Computed values

According to HSE06 on r²SCAN geometries, an H atom (of a hydroxyl; nearest O at 0.970 and 2.29 Å; its O has In at 2.21 Å (which has 5 O), In at 2.24 Å (6 O), In at 2.25 Å (6 O)) at an O vacancy holding two H (charge +2; as one H on metal and a hydroxyl; the missing O was bonded to 3 In and 1 Ga; nearest metals In at 2.1 Å, Ga at 2.2 Å, In at 2.2 Å, In at 2.5 Å and In at 3.4 Å) in amorphous In-Ga-O with In:Ga = 3:1 (remark: such values missed their lab check, which had only other elements; a learned potential made the glass) has a quadrupole coupling C_Q of ²H of 0.291 MHz and a field-gradient asymmetry η of 0.04.
At the r²SCAN level, an H atom (neighbours In at 1.75 Å (which has 4 O); nearest O at 2.59 and 2.73 Å; H at 2.29 Å) at two interstitial H from a split H2 (charge 0; as one H on metal and a hydroxyl; the metals nearest to either H are In at 1.7 Å, Zn at 2.5 Å, Ga at 2.6 Å, In at 2.6 Å and Ga at 3.0 Å) in amorphous In-Ga-Zn oxide (In:Ga:Zn = 2:1:1) (remark: such values missed their lab check, which had only other elements; a learned potential made the glass; the structure isn't a minimum in HSE06) shows a quadrupole coupling C_Q of ²H of 0.054 MHz and a field-gradient asymmetry η of 0.10.
At the LAK on r²SCAN geometries level, an H atom (of a hydroxyl; nearest O at 0.989 and 1.82 Å; its O has Ga at 2.10 Å (which has 6 O), In at 2.29 Å (6 O), Zn at 2.32 Å (5 O)) at interstitial H (charge +1; as a hydroxyl; nearest metals Ga at 2.5 Å, Zn at 2.6 Å, Zn at 2.8 Å, In at 2.9 Å and In at 2.9 Å) in amorphous oxide with a metal composition of In:Ga:Zn = 2:3:1 (remark: such values missed their lab check, which had only other elements; a learned potential made the glass) shows a quadrupole coupling C_Q of ²H of 0.223 MHz and a field-gradient asymmetry η of 0.06.
According to HSE06 on r²SCAN geometries, an H atom (neighbours In at 1.88 Å (which has 4 O), In at 2.21 Å (5 O); nearest O at 2.50 and 2.65 Å) at an O vacancy holding two H (charge 0; as two H on metals; the missing O was bonded to 4 In; nearest metals In at 2.2 Å, In at 2.2 Å, In at 2.3 Å, In at 2.4 Å and Ga at 3.7 Å) in amorphous In-Ga oxide (In:Ga = 2:1) (remark: such values missed their lab check, which had only other elements; a learned potential made the glass) has a quadrupole coupling C_Q of ²H of 0.036 MHz and a field-gradient asymmetry η of 0.44.
According to r²SCAN, an H atom (of a hydroxyl; nearest O at 0.971 and 2.02 Å; its O has Ga at 1.88 Å (which has 5 O), Ga at 1.88 Å (4 O)) at interstitial H (charge +1; as a hydroxyl; nearest metals Ga at 2.4 Å, Ga at 2.5 Å, Ga at 2.7 Å, Ga at 2.7 Å and In at 3.5 Å) in amorphous In-Ga-O with In:Ga = 1:5 (remark: such values missed their lab check, which had only other elements; a learned potential made the glass; includes a lasting rearrangement of the glass) has a quadrupole coupling C_Q of ²H of 0.275 MHz and a field-gradient asymmetry η of 0.08.
At the LAK on r²SCAN geometries level, an H atom (of a hydroxyl; nearest O at 0.975 and 2.28 Å; its O has Zn at 2.04 Å (which has 4 O), Zn at 2.13 Å (4 O), Zn at 2.17 Å (5 O)) at interstitial H (charge +1; as a hydroxyl; nearest metals Zn at 2.4 Å, Zn at 2.4 Å, Zn at 2.5 Å, Zn at 2.8 Å and Zn at 2.8 Å) in amorphous In-Zn-O with In:Zn = 1:5 (remark: such values missed their lab check, which had only other elements; a learned potential made the glass) shows a quadrupole coupling C_Q of ²H of 0.272 MHz and a field-gradient asymmetry η of 0.02.
According to LAK on r²SCAN geometries, an H atom (neighbours Zn at 1.61 Å (which has 4 O), In at 2.05 Å (5 O); nearest O at 2.49 and 2.54 Å) at an O vacancy with one H 3.5 Å away (charge -1; as H on metal; the missing O was bonded to 3 In and 1 Zn; the metals nearest to the vacant site are In at 1.9 Å, In at 2.2 Å, In at 2.2 Å, In at 2.4 Å and Zn at 2.9 Å) in amorphous In-Ga-Zn oxide (In:Ga:Zn = 4:2:3) (remark: such values missed their lab check, which had only other elements; a learned potential made the glass; it may ionize in a larger cell; metals trap two of the electrons, and in HSE06 such forms are almost never as stable as charge +1) has a quadrupole coupling C_Q of ²H of 0.066 MHz and a field-gradient asymmetry η of 0.11.
At the HSE06 on r²SCAN geometries level, an H atom (of a hydroxyl; nearest O at 0.972 and 2.18 Å; its O has Zn at 2.07 Å (which has 4 O), In at 2.18 Å (6 O), In at 2.38 Å (5 O)) at interstitial H (charge -1; as a hydroxyl; nearest metals Zn at 2.5 Å, In at 2.5 Å, Zn at 2.5 Å, Zn at 2.6 Å and In at 2.7 Å) in amorphous oxide with a metal composition of In:Ga:Zn = 2:1:3 (remark: such values missed their lab check, which had only other elements; a learned potential made the glass; it may ionize in a larger cell; metals trap two of the electrons, and in HSE06 such forms are almost never as stable as charge +1) shows a quadrupole coupling C_Q of ²H of 0.279 MHz and a field-gradient asymmetry η of 0.02.
At the LAK on r²SCAN geometries level, an H atom (neighbours Ga at 1.62 Å (which has 4 O); nearest O at 2.43 and 2.50 Å) at interstitial H (charge -1; as H on metal; nearest metals Ga at 1.6 Å, Ga at 2.3 Å, Ga at 2.8 Å, Ga at 2.9 Å and Zn at 3.0 Å) in amorphous Ga-Zn-O with Ga:Zn = 5:1 (remark: such values missed their lab check, which had only other elements; a learned potential made the glass; usually not the lowest form at this charge) shows a quadrupole coupling C_Q of ²H of 0.068 MHz and a field-gradient asymmetry η of 0.07.
According to HSE06 on r²SCAN geometries, an H atom (neighbours Ga at 1.52 Å (which has 3 O); nearest O at 2.53 and 2.55 Å) at an O vacancy holding one H (charge -1; as H on metal; the missing O was bonded to 3 Ga; nearest metals Ga at 1.6 Å, Ga at 1.9 Å, Ga at 2.1 Å, Ga at 3.2 Å and Ga at 3.4 Å) in amorphous Ga2O3 (remark: such values missed their lab check, which had only other elements; a learned potential made the glass; metals trap two of the electrons) has a quadrupole coupling C_Q of ²H of 0.083 MHz and a field-gradient asymmetry η of 0.03.
According to HSE06 on r²SCAN geometries, an H atom (of a hydroxyl; nearest O at 0.995 and 1.67 Å; its O has Zn at 2.03 Å (which has 4 O), Zn at 2.12 Å (5 O), In at 2.14 Å (5 O)) at interstitial H (charge +1; as a hydroxyl; nearest metals Zn at 2.4 Å, Zn at 2.4 Å, Zn at 2.4 Å, Zn at 2.6 Å and In at 2.7 Å) in amorphous oxide with a metal composition of In:Ga:Zn = 1:1:4 (remark: such values missed their lab check, which had only other elements; a learned potential made the glass; includes a lasting rearrangement of the glass) has a quadrupole coupling C_Q of ²H of 0.202 MHz and a field-gradient asymmetry η of 0.05.
According to r²SCAN, an H atom (neighbours Ga at 1.64 Å (which has 3 O), In at 2.35 Å (4 O); nearest O at 2.76 and 2.80 Å) at an O vacancy holding one H (charge +1; as H on metal; the missing O was bonded to 2 In and 1 Ga; nearest metals Ga at 1.9 Å, In at 2.3 Å, In at 2.3 Å, Zn at 3.0 Å and In at 3.7 Å) in amorphous oxide with a metal composition of In:Ga:Zn = 1:2:1 (remark: such values missed their lab check, which had only other elements; a learned potential made the glass) has a quadrupole coupling C_Q of ²H of 0.059 MHz and a field-gradient asymmetry η of 0.29.
At the HSE06 on r²SCAN geometries level, an H atom (neighbours Zn at 1.66 Å (which has 3 O), Zn at 1.81 Å (3 O); nearest O at 2.36 and 2.55 Å) at an O vacancy with one H 2.2 Å away (charge -1; as H on metal; the missing O was bonded to 2 In and 1 Zn; the metals nearest to the vacant site are Zn at 1.7 Å, In at 1.7 Å, In at 1.9 Å, Zn at 3.1 Å and Zn at 3.5 Å) in amorphous In-Zn-O with In:Zn = 1:1 (remark: such values missed their lab check, which had only other elements; a learned potential made the glass; it may ionize in a larger cell; metals trap two of the electrons, and in HSE06 such forms are almost never as stable as charge +1) shows a quadrupole coupling C_Q of ²H of 0.072 MHz and a field-gradient asymmetry η of 0.11.
According to LAK on r²SCAN geometries, an H atom (of a hydroxyl; nearest O at 0.973 and 2.42 Å; its O has Ga at 2.01 Å (which has 5 O), In at 2.20 Å (6 O)) at interstitial H (charge -1; as a hydroxyl; nearest metals Ga at 2.4 Å, Ga at 2.6 Å, In at 2.7 Å, Ga at 2.9 Å and In at 2.9 Å) in amorphous In-Ga-O with In:Ga = 1:2 (remark: such values missed their lab check, which had only other elements; a learned potential made the glass; metals trap two of the electrons, and in HSE06 such forms are almost never as stable as charge +1; includes a lasting rearrangement of the glass) has a quadrupole coupling C_Q of ²H of 0.277 MHz and a field-gradient asymmetry η of 0.02.
At the r²SCAN level, an H atom (neighbours Ga at 1.61 Å (which has 3 O), Zn at 1.78 Å (4 O); nearest O at 2.60 and 2.65 Å) at an O vacancy holding one H (charge +1; as H on metal; the missing O was bonded to 1 Ga and 3 Zn; nearest metals Zn at 1.9 Å, Ga at 2.0 Å, Zn at 2.0 Å, Zn at 2.4 Å and Zn at 3.1 Å) in amorphous Ga-Zn-O with Ga:Zn = 1:5 (remark: such values missed their lab check, which had only other elements; a learned potential made the glass) shows a quadrupole coupling C_Q of ²H of 0.071 MHz and a field-gradient asymmetry η of 0.33.
According to HSE06 on r²SCAN geometries, an H atom (of a hydroxyl; nearest O at 0.974 and 2.16 Å; its O has Zn at 1.96 Å (which has 5 O), Zn at 2.03 Å (4 O), In at 2.56 Å (4 O)) at interstitial H (charge -1; as a hydroxyl; nearest metals Zn at 2.4 Å, Zn at 2.4 Å, Zn at 2.4 Å, Ga at 2.6 Å and In at 2.7 Å) in amorphous oxide with a metal composition of In:Ga:Zn = 1:3:2 (remark: such values missed their lab check, which had only other elements; a learned potential made the glass; metals trap two of the electrons, and in HSE06 such forms are almost never as stable as charge +1; includes a lasting rearrangement of the glass) has a quadrupole coupling C_Q of ²H of 0.268 MHz and a field-gradient asymmetry η of 0.03.
According to r²SCAN, an H atom (of a hydroxyl; nearest O at 0.977 and 2.00 Å; its O has Ga at 1.89 Å (which has 4 O), Zn at 2.10 Å (5 O), Zn at 2.21 Å (4 O)) at interstitial H (charge +1; as a hydroxyl; nearest metals Zn at 2.3 Å, Ga at 2.5 Å, Ga at 2.6 Å, Zn at 2.7 Å and Ga at 3.1 Å) in amorphous oxide with a metal composition of In:Ga:Zn = 1:3:6 (remark: such values missed their lab check, which had only other elements; a learned potential made the glass) has a quadrupole coupling C_Q of ²H of 0.260 MHz and a field-gradient asymmetry η of 0.01.
According to r²SCAN, an H atom (neighbours Zn at 1.64 Å (which has 3 O), Ga at 1.72 Å (4 O); nearest O at 2.50 and 2.55 Å) at an O vacancy holding one H (charge +1; as H on metal; the missing O was bonded to 1 In, 1 Ga and 1 Zn; nearest metals Ga at 1.8 Å, Zn at 1.9 Å, In at 2.3 Å, Ga at 3.2 Å and Ga at 3.5 Å) in amorphous oxide with a metal composition of In:Ga:Zn = 3:2:1 (remark: such values missed their lab check, which had only other elements; a learned potential made the glass) has a quadrupole coupling C_Q of ²H of 0.084 MHz and a field-gradient asymmetry η of 0.11.
At the r²SCAN level, an H atom (neighbours Ga at 1.59 Å (which has 4 O), Zn at 1.81 Å (3 O); nearest O at 2.74 and 2.75 Å; H at 2.20 Å) at an O vacancy holding two H (charge 0; as two H on metals; the missing O was bonded to 2 Ga and 1 Zn; nearest metals Ga at 1.8 Å, Ga at 2.1 Å, Zn at 2.1 Å, Ga at 3.5 Å and Zn at 3.7 Å) in amorphous Ga-Zn oxide (Ga:Zn = 1:1) (remark: such values missed their lab check, which had only other elements; a learned potential made the glass) shows a quadrupole coupling C_Q of ²H of 0.097 MHz and a field-gradient asymmetry η of 0.05.
At the LAK on r²SCAN geometries level, an H atom (of a hydroxyl; nearest O at 0.973 and 1.98 Å; its O has Zn at 1.91 Å (which has 4 O), In at 2.18 Å (6 O)) at interstitial H (charge +1; as a hydroxyl; nearest metals Zn at 2.4 Å, Ga at 2.6 Å, In at 2.7 Å, Ga at 2.9 Å and Ga at 3.3 Å) in amorphous In-Ga-Zn oxide (In:Ga:Zn = 1:4:1) (remark: such values missed their lab check, which had only other elements; a learned potential made the glass) shows a quadrupole coupling C_Q of ²H of 0.271 MHz and a field-gradient asymmetry η of 0.04.
At the r²SCAN level, an H atom (of a hydroxyl; nearest O at 0.988 and 1.70 Å; its O has Ga at 1.90 Å (which has 3 O), Zn at 1.95 Å (4 O)) at interstitial H (charge -1; as a hydroxyl; nearest metals Ga at 2.3 Å, Zn at 2.5 Å, Ga at 2.7 Å, Zn at 2.8 Å and Ga at 2.9 Å) in amorphous Ga-Zn-O with Ga:Zn = 2:1 (remark: such values missed their lab check, which had only other elements; a learned potential made the glass; metals trap two of the electrons) shows a quadrupole coupling C_Q of ²H of 0.219 MHz and a field-gradient asymmetry η of 0.09.
According to LAK on r²SCAN geometries, an H atom (neighbours In at 1.80 Å (which has 5 O), In at 2.25 Å (5 O), In at 2.35 Å (5 O); nearest O at 2.28 and 2.45 Å) at an O vacancy with one H 3.4 Å away (charge -1; as H on metal; the missing O was bonded to 3 In and 1 Ga; the metals nearest to the vacant site are Ga at 1.5 Å, Zn at 1.9 Å, Ga at 2.2 Å, Zn at 3.2 Å and Ga at 3.3 Å) in InGaZnO4 in the amorphous phase (remark: such values missed their lab check, which had only other elements; a learned potential made the glass; metals trap two of the electrons, and in HSE06 such forms are almost never as stable as charge +1) has a quadrupole coupling C_Q of ²H of 0.043 MHz and a field-gradient asymmetry η of 0.13.
At the r²SCAN level, an H atom (neighbours Zn at 1.81 Å (which has 3 O), In at 1.93 Å (5 O); nearest O at 2.76 and 2.79 Å) at an O vacancy holding one H (charge +1; as H on metal; the missing O was bonded to 2 In and 2 Zn; nearest metals Zn at 1.7 Å, In at 2.0 Å, In at 2.6 Å, Zn at 2.8 Å and Zn at 3.0 Å) in amorphous oxide with a metal composition of In:Ga:Zn = 5:1:6 (remark: such values missed their lab check, which had only other elements; a learned potential made the glass) shows a quadrupole coupling C_Q of ²H of 0.057 MHz and a field-gradient asymmetry η of 0.22.
According to LAK on r²SCAN geometries, an H atom (neighbours Zn at 1.62 Å (which has 3 O), Zn at 1.66 Å (3 O), Zn at 2.02 Å (4 O); nearest O at 2.37 and 2.42 Å) at interstitial H (charge -1; as H on metal; nearest metals Zn at 1.6 Å, Zn at 1.7 Å, Zn at 2.0 Å, Zn at 2.6 Å and Zn at 3.4 Å) in amorphous In-Zn-O with In:Zn = 1:3 (remark: such values missed their lab check, which had only other elements; a learned potential made the glass; usually not the lowest form at this charge; the sign means little, as η is near 1) has a quadrupole coupling C_Q of ²H of 0.059 MHz and a field-gradient asymmetry η of 0.95.
At the LAK on r²SCAN geometries level, an H atom (neighbours Ga at 1.57 Å (which has 3 O); nearest O at 2.66 and 2.69 Å) at an O vacancy holding one H (charge +1; as H on metal; the missing O was bonded to 1 In and 2 Ga; nearest metals Ga at 1.9 Å, In at 2.3 Å, Ga at 2.8 Å, In at 3.5 Å and In at 3.6 Å) in amorphous In-Ga-O with In:Ga = 1:1 (remark: such values missed their lab check, which had only other elements; a learned potential made the glass) shows a quadrupole coupling C_Q of ²H of 0.082 MHz and a field-gradient asymmetry η of 0.04.
According to r²SCAN, an H atom (neighbours Zn at 1.61 Å (which has 3 O), Zn at 1.79 Å (4 O); nearest O at 2.53 and 2.61 Å) at interstitial H (charge -1; as H on metal; nearest metals Zn at 1.6 Å, Zn at 1.8 Å, Zn at 2.5 Å, In at 2.9 Å and Zn at 3.3 Å) in amorphous In-Zn oxide (In:Zn = 1:2) (remark: such values missed their lab check, which had only other elements; a learned potential made the glass; usually not the lowest form at this charge) has a quadrupole coupling C_Q of ²H of 0.073 MHz and a field-gradient asymmetry η of 0.15.
At the HSE06 on r²SCAN geometries level, an H atom (of a hydroxyl; nearest O at 0.970 and 2.46 Å; its O has Ga at 1.91 Å (which has 4 O), In at 2.28 Å (5 O), In at 2.61 Å (6 O)) at interstitial H (charge -1; as a hydroxyl; nearest metals Ga at 2.4 Å, In at 2.7 Å, In at 2.7 Å, In at 2.9 Å and In at 3.1 Å) in amorphous oxide with a metal composition of In:Ga:Zn = 4:1:1 (remark: such values missed their lab check, which had only other elements; a learned potential made the glass; metals trap two of the electrons, and in HSE06 such forms are almost never as stable as charge +1; includes a lasting rearrangement of the glass) shows a quadrupole coupling C_Q of ²H of 0.294 MHz and a field-gradient asymmetry η of 0.05.
At the r²SCAN level, an H atom (neighbours In at 1.89 Å (which has 4 O), In at 2.12 Å (5 O); nearest O at 2.73 and 2.84 Å) at an O vacancy holding one H (charge +1; as H on metal; the missing O was bonded to 3 In and 1 Zn; nearest metals In at 2.1 Å, In at 2.2 Å, In at 2.6 Å, Zn at 3.3 Å and In at 3.4 Å) in amorphous In-Zn-O with In:Zn = 5:1 (remark: such values missed their lab check, which had only other elements; a learned potential made the glass) shows a quadrupole coupling C_Q of ²H of 0.032 MHz and a field-gradient asymmetry η of 0.71.
According to HSE06 on r²SCAN geometries, an H atom (neighbours In at 1.76 Å (which has 4 O), In at 2.23 Å (5 O); nearest O at 2.58 and 2.93 Å) at an O vacancy holding one H (charge +1; as H on metal; the missing O was bonded to 2 In and 1 Ga; nearest metals In at 1.8 Å, In at 2.2 Å, Ga at 2.8 Å, In at 3.2 Å and In at 3.6 Å) in amorphous oxide with a metal composition of In:Ga:Zn = 10:1:1 (remark: such values missed their lab check, which had only other elements; a learned potential made the glass) has a quadrupole coupling C_Q of ²H of 0.057 MHz and a field-gradient asymmetry η of 0.20.
According to LAK on r²SCAN geometries, an H atom (neighbours In at 1.83 Å (which has 4 O), In at 2.03 Å (5 O); nearest O at 2.48 and 2.51 Å) at interstitial H (charge -1; as H on metal; nearest metals In at 1.8 Å, In at 2.0 Å, Zn at 2.4 Å, Zn at 2.7 Å and In at 3.2 Å) in amorphous In-Ga-Zn oxide (In:Ga:Zn = 2:1:2) (remark: such values missed their lab check, which had only other elements; a learned potential made the glass; usually not the lowest form at this charge) has a quadrupole coupling C_Q of ²H of 0.043 MHz and a field-gradient asymmetry η of 0.74.
According to HSE06 on r²SCAN geometries, an H atom (neighbours Zn at 1.58 Å (which has 3 O), Ga at 1.72 Å (4 O); nearest O at 2.54 and 2.57 Å) at an O vacancy holding one H (charge -1; as H on metal; the missing O was bonded to 1 In, 1 Ga and 2 Zn; nearest metals In at 1.7 Å, Zn at 2.1 Å, Zn at 2.2 Å, Ga at 2.6 Å and Ga at 3.5 Å) in amorphous oxide with a metal composition of In:Ga:Zn = 1:1:2 (remark: such values missed their lab check, which had only other elements; a learned potential made the glass; metals trap two of the electrons, and in HSE06 such forms are almost never as stable as charge +1) has a quadrupole coupling C_Q of ²H of 0.101 MHz and a field-gradient asymmetry η of 0.15.
According to LAK on r²SCAN geometries, an H atom (of a hydroxyl; nearest O at 0.975 and 2.01 Å; its O has In at 2.10 Å (which has 5 O), Zn at 2.24 Å (4 O), In at 2.28 Å (6 O)) at interstitial H (charge -1; as a hydroxyl; nearest metals Ga at 2.5 Å, In at 2.6 Å, In at 2.7 Å, Zn at 2.8 Å and In at 2.8 Å) in amorphous oxide with a metal composition of In:Ga:Zn = 3:1:1 (remark: such values missed their lab check, which had only other elements; a learned potential made the glass; it may ionize in a larger cell; metals trap two of the electrons, and in HSE06 such forms are almost never as stable as charge +1) has a quadrupole coupling C_Q of ²H of 0.261 MHz and a field-gradient asymmetry η of 0.02.